| crystal | symmetry | system | method | remark | result |
|---|---|---|---|---|---|
| Sn2P2Se6 | P21/c | - | r²SCAN+SOC | The undoped crystal's own electrons and holes change the coefficient by 10 μV/K or more up to 10¹⁸ per cm³ at 900 K, and the second set's often at heavier doping and lower temperature too. Those values hang on the gap, and on giving electrons and holes the same relaxation time. r2SCAN usually makes a gap too narrow. HSE06 gives these bands a gap of 1.67 eV | intrinsic Seebeck coefficient along the direction of highest electrical conductivity at 600 K -710 μV K⁻¹; Seebeck coeff. (intrinsic, 2nd most conductive direction, 600 K) 335 μV K⁻¹; Seebeck coeff. (intrinsic, 2nd most conductive direction, 900 K) 50 μV K⁻¹; Seebeck coefficient S of the undoped material at 600 K along the principal axis of lowest conductivity -415 μV K⁻¹ |
| MnLiF5 | Pmmn | - | r²SCAN+SOC | - | MAE per unit volume 0.0089 MJ/m³; magnetic anisotropy ΔE 0.0048 meV per magnetic atom |
| Au2K6ICl3 | C2/m | - | r²SCAN+rVV10 | - | V_zz at the Au nucleus 4.14 ×10²¹ V/m²; (V_xx − V_yy)/V_zz at the Au site 0.23; abs(C_Q) for Au 54.8 MHz; highest nuclear quadrupole resonance frequency of gold 27.6 MHz |
| Zn2Au9MgCa2 | C222 | - | r2SCAN | - | (V_xx − V_yy)/V_zz at the Mg site 0.03 |
| MgCoMn3O8 | Cm | - | r²SCAN+U | - | minimum manganese–oxygen bond distance d_min 1.86 angstrom; minimum magnesium–oxygen bond distance d_min 1.95 angstrom; minimum cobalt–oxygen bond distance d_min 2.06 angstrom |
| WY2O6 | P2_12_12_1 | W self-interstitial | r²SCAN with HSE06 band edges | further charges may be stable; From another starting structure this defect rearranged the whole cell, so a lower form exists, its energies are upper limits, and its levels may be wrong | (2+/+) double donor level above the valence band 3.54 eV; (2+/+) double donor level below the conduction band 1.45 eV; (+/0) donor level above the valence band 4.14 eV; (+/0) donor level below the conduction band 0.85 eV |
| Cu2Au2Sn | P4/mbm | - | r2SCAN | - | V_zz at the Au nucleus 12.2 ×10²¹ V/m²; (V_xx − V_yy)/V_zz at the Au site 0.27 |
| SrMgCrP2O8 | P-1 | at a temperature of 300 K | r²SCAN+U | - | b-axis lattice thermal conductivity 2.4 W/(m K) |
| Rb3NaAu2Sb2 | Pm | 197Au Mössbauer spectrum | r²SCAN+rVV10 | - | Au quadrupole splitting -5.16 mm/s; V_zz at the Au nucleus -48.6 ×10²¹ V/m²; (V_xx − V_yy)/V_zz at the Au site 0.09 |
| Cs2CuVCl6 | P-3m1 | - | r²SCAN+SOC | - | orbital moment of Cu for c-axis magnetisation 0.009 Bohr magnetons |
| La2Cu3Au2 | C2/m | - | r2SCAN | - | (V_xx − V_yy)/V_zz at the La site 0.02; V_zz at the Au nucleus 25.4 ×10²¹ V/m²; (V_xx − V_yy)/V_zz at the Au site 0.64 |
| IrInBaO6 | P312 | recoil-free γ-ray resonance absorption by iridium-193 | r2SCAN | - | Ir quadrupole splitting 2.35 mm/s; V_zz at the Ir nucleus 13.8 ×10²¹ V/m²; (V_xx − V_yy)/V_zz at the Ir site 0.83 |